Calculated properties

β-Ga2O3, complex formed by Ca on the Ga site and the O vacancy, in its lowest form at each charge by HSE06 (remark: not checked against measurements) → lowest principal value of the force dipole tensor at defect charge q = -1, Fermi level at the top of the valence band (positive when it dilates the crystal) 3.6 eV, middle of the three eigenvalues of the elastic dipole P, charge state q = -1, Fermi level pinned at the VBM, P > 0 for expansion 9.0 eV, largest eigenvalue of the defect force-dipole tensor at charge -1, with the Fermi level at the valence band edge (positive when the defect expands the lattice) 9.3 eV
HfSiO4 [I41/amd], B on Si's site next to P on Si's site, charge -1, spin 1/2, about C1 symmetry, nucleus: Si with 4 O at 1.62 to 1.63 Å, 5.49 Å from the atom with the most spin by DD-PBE0 on HSE06 geometries (remark: this charge is never the stable one; the isotropic part lacks core polarization) → ²⁹Si Fermi contact term -1.65 MHz, anisotropic ²⁹Si hyperfine constant b (A∥ = a + 2b) -0.21 MHz
θ-Al2O3, complex formed by N on the O site and N on the O site, charge -1, spin 1/2, on the O site with 3 Al at a mean 1.79 Å and the O site with 3 Al at a mean 1.79 Å, about C2h symmetry, nucleus: N with 3 Al at 1.78 to 1.85 Å, part of the defect and with the most spin, mean of 2 alike by HSE06 (remark: this charge is never the stable one) → p contribution to the site's PAW-sphere spin magnetisation 0.317 electrons
reaction of H3PO4 with SiF3–OSiH3 (model compound for SiO2) that cleaves the Si–O linkage in aqueous solution, 1 further explicit water, etchant at 1 mol/L, a second alternative to the lowest path found, associative path by r2SCAN-D4/SMD//B3LYP-D4 (remark: this method missed its lab check) → overall free-energy barrier ΔG‡ (25 °C, largest climb from the reactants or any earlier minimum) 55.0 kJ mol⁻¹
hexagonal La2O3 [P-3m1], complex formed by Sr on the La site and Zr on the La site, in its lowest form at each charge by HSE06 (remark: not checked against measurements) → algebraically smallest eigenvalue of Pij, the elastic dipole tensor, in the 0 charge state (positive if the crystal expands) -7.9 eV, median of the three elastic dipole tensor eigenvalues for the defect with charge 0 (positive when the crystal tends to expand) -3.6 eV, maximum eigenvalue of the elastic dipole tensor Pij for q = 0 (positive = expansive) -1.7 eV
Mo(110), with half a layer of O in threefold hollows (2×1), surface Mo atom (bonded to 2 O and 10 Mo, and to C of the adsorbate; 1.1 Å below the adsorbate-free surface's top heavy atom) beside intact adsorbed CF2, coverage 0.89 per nm² by r2SCAN on r2SCAN+rVV10 geometries → Bader charge on Mo in the ground state 0.80 e, Bader charge on core-ionised Mo, counting the hole's positive charge 0.32 e
c-Si, complex formed by Ge at a substitutional site and In at a substitutional site, net spin 1 μB at charge 0 and 0 μB at charge -1 by HISS (remark: such values missed their lab check) → energy of the effective phonon mode at charge 0, 1D configuration coordinate for the 0/-1 transition 23 meV, relaxation energy in charge state -1, from the equilibrium geometry of charge state 0 0.19 eV, Huang–Rhys factor for lattice relaxation after the charge-state change 0 → -1, evaluated in charge state -1 6.7, energy of the effective phonon mode at charge -1, 1D configuration coordinate for the 0/-1 transition 29 meV, FWHM at 0 K of the luminescence from electron capture by a centre of charge 0 0.17 eV
gaseous GaMe(NH2), name: amido(methyl)gallium by binary-encounter-Bethe (BEB) theory on G0W0 levels//ωB97X-D3(BJ) (remark: not checked against measurements) → total ionisation cross section σ_ion for 8 eV electrons 0.0632 Å², total ionisation cross section σ_ion for 10 eV electrons 0.403 Å², total ionisation cross section σ_ion for 12 eV electrons 1.00 Å², total ionisation cross section σ_ion for 15 eV electrons 2.05 Å², total ionisation cross section σ_ion for 20 eV electrons 4.15 Å², total ionisation cross section σ_ion for 30 eV electrons 6.93 Å²
α-cristobalite SiO2(101) surface with 4.9 single silanol groups per nm², band of the antisymmetric deformation of CH3 bonded to Si (6 modes per cell) at the reacting site before the step O-SiMe3* + ZrCp(NMe2)3 → O-Zr(C5H5)(NMe2)2* + SiMe3(NMe2) (earlier: SiMe3(NMe2) binds at O-H and loses NMe2 as HNMe2), 1.6 nm² cell by r2SCAN+rVV10 (remark: such values missed their lab check in r2SCAN+rVV10) → harmonic vibrational frequency of the band's lowest mode 1434 cm-1, harmonic wave number of the uppermost mode in the band 1465 cm-1, harmonic vibrational frequency for an electric field normal to the surface 1460 cm-1, harmonic wavenumber ν̃ probed by an in-plane electric field 1449 cm-1
2H-MoTe2 (P63/mmc) with I on 1% of the Te sites (2.6×10²⁰ cm⁻³), bulk layered crystal, periodic array of neutral dopants, at the undoped r2SCAN+rVV10 lattice, no spin-orbit coupling by TASK on r2SCAN+rVV10 geometries (remark: not checked against measurements) → height of the K conduction valley above the conduction band minimum, undoped host 0.026 eV, doping-induced change in the energy of the K electron valley above the conduction band edge 0.013 eV, undoped-host depth of the valence-band extremum at K below the valence-band edge 0.038 eV, Δ depth of the K valence valley below the valence band edge, doped vs. undoped -0.004 eV
cubic Sc2O3 [Ia-3], N on O's site, net spin 1 μB at charge +4 and 2 μB at charge +3, in a metastable form at charge +3 by DD-r2SCAN (remark: it has rearranged away from the named sites; one charge is never the lowest (negative U)) → mass-weighted displacement ΔQ between charge states +4 and +3 2.23 amu^½ Å, max. atomic displacement, +4/+3 0.17 angstrom
interstitial hydrogen in amorphous indium tungsten oxide (In:W = 14:1), charge +1, as a hydroxyl whose O is bonded to In at 2.12 Å, In at 2.22 Å, In at 2.41 Å, with the next O 1.79 Å from H by r2SCAN (remark: a learned potential made the glass; this method's wavenumbers just missed their lab check) → O-H stretching mode frequency (harmonic) 3379 cm-1, d(O–H) 0.984 angstrom, net atomic charge of H from Bader analysis 0.61 e
CuCl (110) surface, reaction Cu(PMe3)* + PMe3(g) → Cu(PMe3)2* at a top Cu atom (originally bonded to 3 Cl), 1.60 nm² cell by rev-vdW-DF2//r2SCAN+rVV10 (remark: not checked against measurements; a state may be metastable; the whole slab distorted, so it may not be the real surface) → energy change on ligand uptake -0.94 eV
P21/c ZrO2 co-doped with 3.12% V on the cation sublattice and 1.56% N on the anion sublattice, stress-free, one quasi-random Zr31VO63N cell by r2SCAN+rVV10 → effective coordination number around N 1.0, mean interatomic distance from N to its bonded neighbors 1.620 angstrom
the reaction Ru(C6H6)(chd)* → Ru(chd)* + C6H6* on Al-terminated RuAl(100) precovered with 1.9 CH3CH(CH2)CH3 per nm², 1.61 nm² cell, chd: 1,3-cyclohexadiene by RPBE//rev-vdW-DF2 (remark: only an estimate, as no saddle converged) → transition-state level on the energy profile, with the gas-phase reactant as zero 2.29 eV
HfZrO4 [Pc], La on Hf's site next to Y on Hf's site, polar orthorhombic phase, Hf and Zr in alternate (001) planes, charge -1, spin 1/2, about C1 symmetry, nucleus: O with 1 Zr at 2.07 Å, 1 O at 2.13 Å, 1 Y at 2.22 Å and 1 La at 2.29 Å, with the most spin by HSE06 (remark: this charge is never the stable one) → p contribution to the site's PAW-sphere spin magnetisation 0.473 electrons
Sc-substituted m-phase HfO2 (P21/c) with a Sc cation fraction of 12.5% and a compensating O-vacancy fraction of 3.12%, clamped to the polar phase's (001) plane at 0% biaxial strain, in its own lowest orientation, one quasi-random Hf28Sc4O62 cell by r2SCAN+rVV10 → ⟨Z*⟩ of Sc 3.86 e, ⟨Z*⟩ of Hf 5.07 e, ⟨Z*⟩ of O -2.54 e
bare Pd(111), O atom (bonded to C, and to Pd of the surface; accepting an H bond from O) of intact adsorbed hexafluoroacetylacetone (enol), coverage 0.95 per nm² by r2SCAN ΔSCF on r2SCAN+rVV10 geometries (remark: its lab check passed, but had no case like this) → O 1s core-level binding energy (CLBE, Fermi-level reference, aligned to one measured peak) 530.26 eV
4H-SiC(11-20), clean before adsorbing 14.9 H nm⁻², 1.07 nm² cell by rev-vdW-DF2//r2SCAN+rVV10 (remark: r2SCAN+rVV10 missed its lab check on level shifts) → modification-induced vacuum level shift, measured against the potential deep inside the slab -0.95 eV
diamond-cubic Ge, complex formed by Al at a substitutional site and Li at an interstitial site, at the measured lattice, charge 0, C3v symmetry, local vibrational mode: the 3rd highest of 4, 2-fold degenerate by HSE06 → harmonic vibrational frequency (64-site supercell, single k-point) 352 cm-1
interstitial In near the interface of amorphous Al2O3 on amorphous InGa3Zn2O8, 1.7 Å into the amorphous InGa3Zn2O8 from interface 1, bonded to 5 O at charge +3, bonded to 3 O + 1 Zn at charge +1 by HSE06 (remark: one site in one model; includes a wider rearrangement of the stack; not converged with the cell's size; this method missed its lab check) → effective correlation energy U_eff at charge state +2 -1.24 eV
bare Si0.5Ge0.5(100), with buckled dimers (p(2×2)), C atom (bonded to 2 C and N) of intact adsorbed aniline, coverage 0.82 per nm² by r2SCAN ΔSCF on r2SCAN+rVV10 geometries (remark: one random arrangement of the alloy; less sure, as electrons probably drifted into a level that the hole pulls down) → C 1s core-level binding energy (CLBE, from the surface's pre-adsorption vacuum level, aligned to one measured peak) 291.34 eV
amorphous ternary oxide containing indium and zinc in a mole ratio of 1 to 2, O atom (bonded to 2 In and 2 Zn; 3.14 Å from the defect) at an O vacancy (charge +2; the missing O was bonded to 2 In and 2 Zn; nearest metals In at 2.4 Å, In at 2.4 Å, Zn at 2.5 Å, Zn at 2.5 Å and Zn at 2.8 Å) by r2SCAN (remark: not checked against measurements; a learned potential made the glass; includes a lasting rearrangement of the glass; without the cell's charged background, about 0.2 eV higher per unit of positive charge; with the core hole its sign may differ) → O 1s binding energy shift without final-state effects, relative to the O average in the defect-free film 0.17 eV, ΔEB(O 1s, initial state) with respect to the same site in the defect-free cell 0.01 eV
monoclinic HfO2, complex formed by W on the Hf site and the Hf vacancy, charge -1, spin 1/2, about C1 symmetry, nucleus: Hf with 7 O at 2.04 to 2.24 Å, 2.22 Å from the atom with the most spin by PBEsol on HSE06 geometries (remark: this charge is never the stable one) → spin density integrated over the atom's Voronoi cell -0.010 electrons